* tetragonal TaTiSr2O6 (No. 123): r²SCAN+U magnitude of the Ti quadrupole coupling constant 2.12 MHz, frequency of the uppermost Ti NQR line 0.454 MHz, electric field gradient (EFG) Vzz at tantalum nuclei -8.12 ×10²¹ V/m², Ta quadrupolar asymmetry parameter ηQ 0.00, magnitude of the Ta quadrupole coupling constant 622 MHz, frequency of the uppermost Ta NQR line 133 MHz
* Sc2HfRh (Cmcm): r2SCAN meta-GGA magnitude of the Hf quadrupole coupling constant 1504 MHz, frequency of the uppermost Hf NQR line 298 MHz, electric field gradient (EFG) Vzz at rhodium nuclei 11.1 ×10²¹ V/m², Rh quadrupolar asymmetry parameter ηQ 0.19
* RbLiThO3 (Cmcm): r2SCAN meta-GGA magnitude of the Li quadrupole coupling constant 0.168 MHz, frequency of the uppermost Li NQR line 0.088 MHz, electric field gradient (EFG) Vzz at thorium nuclei 62.2 ×10²¹ V/m², Th quadrupolar asymmetry parameter ηQ 0.50, magnitude of the Th quadrupole coupling constant 4679 MHz, frequency of the uppermost Th NQR line 1344 MHz
* K2Cr2SnS6 (C2/m): r2SCAN meta-GGA magnitude of the Cr quadrupole coupling constant 1.45 MHz, frequency of the uppermost Cr NQR line 0.750 MHz, electric field gradient (EFG) Vzz at tin nuclei -2.57 ×10²¹ V/m², Sn quadrupolar asymmetry parameter ηQ 0.70
* monoclinic Sn3Ca2SrTe6 (No. 12): r²SCAN+rVV10 magnitude of the Ca quadrupole coupling constant 0.363 MHz, frequency of the uppermost Ca NQR line 0.078 MHz
* tetragonal Sn3Au4MgSr2 (No. 115): r2SCAN meta-GGA magnitude of the Mg quadrupole coupling constant 2.51 MHz, frequency of the uppermost Mg NQR line 0.753 MHz
* CaZr2Pd3 (P4/mmm): r2SCAN meta-GGA magnitude of the Zr quadrupole coupling constant 10.5 MHz, frequency of the uppermost Zr NQR line 3.14 MHz
* NH4BH4 (Pma2): r²SCAN+rVV10 magnitude of the B quadrupole coupling constant 0.110 MHz, frequency of the uppermost B NQR line 0.062 MHz
* NbZn3Ga3 (R-3m): r2SCAN meta-GGA magnitude of the Zn quadrupole coupling constant 24.2 MHz, frequency of the uppermost Zn NQR line 6.89 MHz, electric field gradient (EFG) Vzz at gallium nuclei -10.3 ×10²¹ V/m², Ga quadrupolar asymmetry parameter ηQ 0.38, magnitude of the Ga quadrupole coupling constant 42.7 MHz, frequency of the uppermost Ga NQR line 21.9 MHz
* orthorhombic Ga2Au5Ba (No. 71): r2SCAN meta-GGA magnitude of the Ga quadrupole coupling constant 36.9 MHz, frequency of the uppermost Ga NQR line 19.3 MHz
* tetragonal GaPd4La2Ge3 (No. 115): r2SCAN meta-GGA magnitude of the Ga quadrupole coupling constant 22.2 MHz, frequency of the uppermost Ga NQR line 11.1 MHz
* Tl2GeBrCl3 (I4mm): r²SCAN+rVV10 magnitude of the Br quadrupole coupling constant 76.5 MHz, frequency of the uppermost Br NQR line 38.3 MHz
* Zn2HfO4 (C2/m): r2SCAN meta-GGA magnitude of the Hf quadrupole coupling constant 1542 MHz, frequency of the uppermost Hf NQR line 326 MHz
* orthorhombic AlZrY2 (No. 44): r2SCAN meta-GGA magnitude of the Al quadrupole coupling constant 1.62 MHz, frequency of the uppermost Al NQR line 0.470 MHz
* tetragonal Sn2AgPdLa (No. 129): r2SCAN meta-GGA magnitude of the Pd quadrupole coupling constant 18.6 MHz, frequency of the uppermost Pd NQR line 5.58 MHz, electric field gradient (EFG) Vzz at silver nuclei -3.44 ×10²¹ V/m², Ag quadrupolar asymmetry parameter ηQ 0.00
* rhombohedral BeRb4Sb2 (No. 166): r²SCAN+rVV10 magnitude of the Sb quadrupole coupling constant 39.1 MHz, frequency of the uppermost Sb NQR line 11.7 MHz